Simulation summary

cubic O3Y2, complex of Hf substituting for Y and Zr substituting for Y, charge +1, spin 1/2, on the Y site with 6 O at a mean 2.28 Å and the Y site with 6 O at a mean 2.28 Å, about C1 symmetry, nucleus: Y with 6 O at 2.23 to 2.44 Å, 3.82 Å from the atom with the most spin / HSE06 / spin density integrated over the atom's Voronoi cell: 0.130 electrons / integrated s spin density inside the atomic PAW sphere: 0.005 electrons / spin-up minus spin-down p occupation in the atom's PAW sphere: 0.019 electrons / d contribution to the site's PAW-sphere spin magnetisation: 0.058 electrons / f-projected spin magnetization within the atom's PAW sphere: 0.004 electrons
4H-CSi, complex of N substituting for C and a C-site vacancy, on the hexagonal site of C and the quasi-cubic site of C, net spin 1 μB at charge +2 and 0 μB at charge +1 / HISS + one-dimensional multiphonon theory with HSE06 coupling (remark: a lower electronic state was found; the pair isn't bound at some charges; the carrier changes its orbital on the way; such values missed their lab check badly, and real capture can be far faster) / direct MPE hole capture cross section at 300 K (initial charge +1): 7.3e-20 cm²
amorphous indium gallium zinc oxide with an atomic ratio of In:Ga:Zn = 5:1:3, O atom (neighbours In at 2.07 Å (which has 5 O), In at 2.18 Å (6 O), In at 2.23 Å (5 O), In at 2.47 Å (6 O)), defect-free, quenched sample 6, 1 eV broadening, energy scale calibrated to ZnO's measured peak / LAK with a full core hole on r²SCAN geometries (remark: not checked against measurements; a learned potential made the glass) / O K-edge XAS peak cross-section (1st of 3 peaks): 0.87 Mb / peak absorption cross section at the oxygen K edge (2nd peak out of 3): 0.67 Mb / O K-edge XAS peak height (absolute cross section, 3rd of 3 peaks): 0.69 Mb
MgO, complex of N substituting for O and a Mg-site vacancy, charge -1, spin 1, about C2v symmetry, nucleus: O with 5 Mg at 1.99 to 2.06 Å, 3.05 Å from the atom with the most spin, mean of 4 alike / r²SCAN on HSE06 geometries / ¹⁷O C_Q: 1.07 MHz / spin density integrated over the atom's Voronoi cell: 0.033 electrons
ordered Ga0.5Al0.5Sb [P-4m2], Pt substituting for Ga, an ordered alloy / r²SCAN+rVV10 with HSE06 band edges (remark: a lower state may be missing) / zero-phonon line (ZPL) for hole capture at q = -1: 0.58 eV / lattice relaxation energy for hole capture by the -1 charge state: 0.09 eV / mean phonon energy ħω for hole capture at q = -1: 20 meV / lower bound on the Huang–Rhys factor S for hole capture in charge state -1: 4.7 / classical NMP hole-capture barrier (initial charge state -1): 0.63 eV / spectral width of the emission at T = 300 K (h⁺ capture, initial q = -1): 0.17 eV
gas-phase reaction Al(CH3CH(CH3)O)(CH3)2 + SiH3OH → Al(OSiH3)(CH3)2 + CH3CH(CH3)OH, second reactant: a molecular model of a lone silanol, in its smallest model; surface modeled: silica / ωB97X-D3(BJ) / Δ_rS(298 K, 1 bar): 9.8 J/(mol K)
bare α-Al2O3(0001), etch step SF6(g) → 3 F (each on 1 Al) + SF3 (near the surface, with no covalent bond to it), where the SF3 is held as a cation (SF6 breaking its S-F bond), 1.37 nm² cell / r²SCAN+rVV10 (remark: not checked against measurements) / reactant adsorption energy before reaction (negative means binding): -0.46 eV / reaction energy referenced to the separated reactants: -2.62 eV
F2Sr [Fm-3m], fluorite-type structure, in shear on (001) along [110], other stresses relaxed / PBEsol (remark: past the first instability in r2SCAN) / true shear stress τ at γ = 24.5%: 5.81 GPa / true shear stress τ at γ = 26.5%: 5.86 GPa / true shear stress τ at γ = 28%: 5.84 GPa / true shear stress τ at γ = 29.8%: 5.71 GPa / true shear stress τ at γ = 31.5%: 5.51 GPa
α-cristobalite SiO2(101) with 4.9 single silanols per nm², reaction O-Al(acac)2* + H2O + H2O → O-Al(OH)(acac)* + Hacac + H2O (co-reactant's ligand exchange; following O-H* + Al(acac)3 → O-Al(acac)2* + Hacac; the grafted Al is bonded to one O of the surface), 1.63 nm² cell / HSE06-D3(BJ)//r²SCAN+rVV10 / calculated energy gap of the unreacted thin slab including surface states: 4.28 eV / E_HOMO − E_vac of the slab before the reaction step: -6.41 eV / lowest unoccupied orbital energy of the unreacted slab on the vacuum scale: -2.12 eV / calculated band gap of the thin slab after the reaction step (surface states included, any gas-phase product removed): 4.73 eV / E_HOMO − E_vac of the slab after the reaction step with any gaseous product removed: -7.05 eV / slab ε_LUMO referenced to the vacuum level (after the step, any evolved gas removed): -2.32 eV
the reaction RuCl4* + Al* → RuCl3* + AlCl* on Al-terminated RuAl(100) precovered with 14.9 Al per nm², 1.07 nm² cell / harmonic transition-state theory on RPBE//rev-vdW-DF2 (remark: an adsorbed state may be short-lived; the layer is metastable; the barrier may be too low, as DFT didn't follow the whole path; only an estimate, as no saddle converged; may be too fast, as any rise to the separated fragments isn't counted; further bonds break past the saddle) / log₁₀(k_1/s⁻¹), forward step, per site with θ = 1 for each adsorbed reactant, T = 200 °C: 5.9 / log₁₀(k_1/s⁻¹), forward step, per site with θ = 1 for each adsorbed reactant, T = 300 °C: 7.2 / log₁₀(k_1/s⁻¹), forward step, per site with θ = 1 for each adsorbed reactant, T = 400 °C: 8.0
amorphous TiSi2O6, one CH4 molecule, at one cell's bottleneck, in a ring of 2 Ti, 5 Si and 7 O atoms, centred 1.8 Å from the nearest atom of the undisturbed glass, closest contact H to O 1.99 Å / r²SCAN on r²SCAN+rVV10 geometries (remark: not checked against measurements; a learned potential made the glass; bonds of the glass change; a lower path may be missing) / permeation barrier (highest point on the lowest-barrier path through the glass, relative to the free gas): 1.73 eV / bottleneck energy of the easiest diffusion path through the glass, relative to the most stable site: 1.78 eV
Pd [Fm-3m], in tension along [100], other stresses relaxed / r2SCAN (remark: a lower, probably false magnetic state was set aside) / length of the most stretched Pd–Pd bond at 0% tensile strain: 2.765 Å / length of the most stretched Pd–Pd bond at 1% tensile strain: 2.773 Å / length of the most stretched Pd–Pd bond at 2.5% tensile strain: 2.785 Å / length of the most stretched Pd–Pd bond at 5% tensile strain: 2.808 Å
initially bare cubic TaN(100), after replacing 7.8 N per nm² by 3 F each, removal of one surface atom as Ta(g), 0.77 nm² cell / rev-vdW-DF2//r²SCAN+rVV10 (remark: not checked against measurements; a rebuilt layer, which a real surface needn't reach; an upper bound; r2SCAN+rVV10's magnetism here may be an artefact; the slab may be too thin; the starting surface has a lower form) / minimum removal energy over the sites sampled, any ligands coming from the surface: 10.58 eV
fluorinated monoclinic HfO2(-111) with 18.3 × 10¹⁴ F atoms/cm², one impact of a neutral 25 eV Ar atom, incident at 30° from the normal, on a line that passes 1.02 Å from F 1.2 Å above the top and 1.97 Å from F 1.0 Å above the top, slab at 0 K, at the moment of the greatest force on the projectile / RPBE on r²SCAN geometries (remark: not checked against measurements; one trajectory, not a mean) / P.E. w.r.t. the resting slab and a non-interacting projectile: 7.35 eV
NZr [Fm-3m], in compression along [100], other stresses relaxed / r2SCAN (remark: past the first instability in r2SCAN) / shortest Zr–N bond length at peak stress among bonds present in the unstrained crystal: 1.75 Å / largest separation of initially neighbouring zirconium and nitrogen atoms at the highest stress reached: 2.52 Å
hydroxylated wurtzite ZnO(0001), with 5.6 bridging OH per nm², surface O atom (bonded to 3 Zn, and to In of the adsorbate; level with the adsorbate-free surface's top heavy atom) beside the adsorbed product of the step O-H* + InMe2(dmp) → O-InMe(dmp)* + CH4 (dmp = 3-dimethylaminopropyl), coverage 0.92 per nm² / r²SCAN on r²SCAN+rVV10 geometries (remark: the slab has an unscreened polarization field; the product may have lower forms) / ground-state partial charge on O from Bader analysis: -1.26 e / net Bader charge of the core-ionized oxygen atom, core-hole charge included: -0.81 e
Ge, Ti interstitial defect, at the measured lattice, charge +1, spin 3/2, about Td symmetry, nucleus: Ti with 10 Ge at 2.57 to 2.88 Å, part of the defect and with the most spin / PBEsol on HSE06 geometries (remark: not checked against measurements) / nuclear quadrupole coupling constant C_Q of ⁴⁷Ti: 0.00 MHz
InP, complex of P on the In site and P on the In site, charge +1, spin 1/2, about C1 symmetry, nucleus: In with 4 P at 2.54 to 2.59 Å, 6.42 Å from the atom with the most spin / HSE06 (remark: this charge is never the stable one; the isotropic part lacks core polarization) / ¹¹⁵In hyperfine A-tensor eigenvalue with the smallest absolute value: 169 MHz / ¹¹⁵In A-tensor principal component (middle in magnitude): 172 MHz / ¹¹⁵In hyperfine A-tensor eigenvalue with the largest absolute value: 197 MHz
bare (110)-oriented rutile GeO2 surface, etch step *GeCl2 + HCl(g) → *GeCl2-Cl + H (on 1 O) (HCl splitting its H-Cl bond; once the site has reacted with 2 HCl), 1.07 nm² cell / HSE06-D3(BJ)//r²SCAN+rVV10 (remark: not checked against measurements; other bonds change too; sensitive to the slab's thickness) / E_a,rev: 1.60 eV
the reaction WCl5(g) + 5 HI(g) → W(s) + 5/2 I2(g) + 5 HCl(g) / rev-vdW-DF2 (remark: this method missed its lab check, putting depositions too far uphill) / electronic reaction energy ΔE_r: 0.75 eV / reaction free energy ΔG(T = 200 °C, p_i = 1 bar for each gas): 0.05 eV / reaction free energy ΔG(T = 300 °C, p_i = 1 bar for each gas): -0.12 eV / reaction free energy ΔG(T = 400 °C, p_i = 1 bar for each gas): -0.28 eV
(111)-oriented rock-salt SrO/BaO superlattice, 2 and 2 cation planes in turn, stress-free, space group R-3m, pseudocubic axes a ≤ b ≤ c / LDA (remark: not checked against measurements) / cell parameter a: 5.254 Å / unit cell parameter b: 5.254 Å / c: 5.254 Å / volume per f.u.: 36.26 Å³ / maximum absolute deviation of the lattice angles α, β, γ from 90°: 0.3 deg
7-cation-layer α-Al2O3(0001) slab (corundum, R-3c) in vacuum, indexed on a 4.8 × 4.8 × 13.0 Å cell, 2×2 cell, bare, doped with 1 Ga for Al per 78 Å² cell, dopants in the second cation layer / r²SCAN+rVV10 (remark: not checked against measurements) / average effective coordination number of Ga: 6.0 / ⟨d_bond⟩ of Ga: 1.966 Å / mean Ga Bader charge: 2.00 e / bond-vector change averaged over bonds far from the dopants: 0.00 Å
pristine Pt(111), O atom (in O2; bonded to O, and to 2 Pt of the surface) of reacted O3 (split into O2 (on Pt) and O (on Pt)), coverage 0.94 per nm² / PBEsol ΔSCF on r²SCAN+rVV10 geometries (remark: other products may be lower) / O 1s binding energy (referenced to the Fermi level, calibrated to one measured line): 531.66 eV
amorphous Ga-Zn oxide (Ga:Zn = 2:1), 48 Ga atoms, defect-free, quenched sample 4 / LAK on r²SCAN geometries (remark: such values missed their lab check; a learned potential made the glass) / ⁷¹Ga C_Q magnitude averaged over all sites: 16.7 MHz / ⟨abs(C_Q)⟩ of ⁷¹Ga over the 39 sites with 4 Ga–O bonds each: 17.6 MHz / ⟨abs(C_Q)⟩ of ⁷¹Ga over the 9 sites with 5 Ga–O bonds each: 12.8 MHz
F-terminated Si(110) (one F per surface Si atom), etch step (*Si)(*SiF)2SiF + NH3(g) → (*Si)(*SiF)2Si(NH2) + HF(g) (NH3 replacing F), 1.25 nm² cell / transition-state theory on r²SCAN+rVV10 (remark: this method missed its lab check on barriers; the products lie above the transition state) / base-10 logarithm of the reaction rate in s⁻¹ per unoccupied site, starting from the gaseous reactant at 1 Torr and 250 °C: -1.6 / base-10 logarithm of the reaction rate in s⁻¹ per unoccupied site, starting from the gaseous reactant at 1 Torr and 600 °C: -0.1 / log10 of the rate constant in s⁻¹ for reaction from the adsorbed state at 25 °C: -4.3 / log10 of the rate constant in s⁻¹ for reaction from the adsorbed state at 250 °C: 2.9 / log10 of the rate constant in s⁻¹ for reaction from the adsorbed state at 600 °C: 6.7
CMo2 [Pbcn], Ir solute, rich limits set by the pure elements or spontaneous vacancies, ignoring other compounds / PBEsol on r²SCAN geometries (remark: not checked against measurements; a lower, disordered structure isn't counted; this route is in doubt) / Q_int (equilibrium, Mo-rich, from the most stable site): 5.17 eV / Q_int (equilibrium, C-rich, from the most stable site): 5.47 eV
gaseous PdMe2(PMe3), name: dimethyl(trimethylphosphine)palladium / ωB97X-D3(BJ) / Hirshfeld atomic charge of Pd: 0.40 e / least positive partial charge on a single methyl ligand from Hirshfeld population analysis: -0.32 e / highest Hirshfeld charge on any one methyl ligand: -0.19 e / Hirshfeld partial charge on PMe3: 0.10 e
amorphous indium gallium zinc oxide with an atomic ratio of In:Ga:Zn = 5:1:6, In atom (bonded to 6 O at 2.09 to 2.35 Å), defect-free, quenched sample 5 / LAK on r²SCAN geometries (remark: such values missed their lab check, which had only other elements; a learned potential made the glass) / ¹¹⁵In NQCC (C_Q): -162 MHz
amorphous indium gallium zinc oxide with an atomic ratio of In:Ga:Zn = 3:1:1, O atom (bonded to 2 In and 2 Zn; to 1 In and 2 Zn without the defect; 3.33 Å from the defect) at an O vacancy holding one H (charge -1; as H on metal; the missing O was bonded to 2 In and 2 Zn; nearest metals Zn at 1.7 Å, In at 1.9 Å, Zn at 2.2 Å, In at 2.4 Å and Zn at 3.3 Å) / LAK on r²SCAN geometries (remark: such values missed their lab check; a learned potential made the glass; it may ionize in a larger cell; metals trap two of the electrons, and in HSE06 such forms are almost never as stable as charge +1) / ¹⁷O quadrupole coupling C_Q (eQV_zz/h): 3.57 MHz
reaction MoCp2Cl2* → MoCp2Cl* + Cl* on Mo(110) precovered with 11.4 H per nm², 1.75 nm² cell / harmonic transition-state theory on RPBE//rev-vdW-DF2 (remark: any barrier to entering the layer is left out; may be too fast, as any rise to the separated fragments isn't counted) / log10(reaction probability per collision from the gas) at 300 °C, site blocking by the layer ignored: -0.1
gaseous FeI3, name: iron triiodide / binary-encounter-Bethe (BEB) theory on G0W0 levels//ωB97X-D3(BJ) (remark: not checked against measurements) / total electron-impact ionization cross section at 70 eV: 19.2 Å² / total electron-impact ionization cross section at 100 eV: 17.8 Å² / total electron-impact ionization cross section at 200 eV: 13.4 Å² / total electron-impact ionization cross section at 500 eV: 7.67 Å² / total electron-impact ionization cross section at 1000 eV: 4.62 Å²
β-Si3N4(0001) with 6.0 OH and 6.0 NH per nm², ordered monolayer of the silanetriol C12H25F3O3Si (O-H* + R-Si(OH)3 → O-Si(OH)2R* + H2O, R = 12,12,12-trifluorododecyl), 4 molecules per nm², 2 per cell / optB88-vdW on rev-vdW-DF2 geometries (remark: not checked against measurements; the silanes aren't cross-linked; the uncoated surface has a lower, rebuilt form) / energy change per molecule on reaction of the gas with the uncoated surface (negative if energy is released): -1.52 eV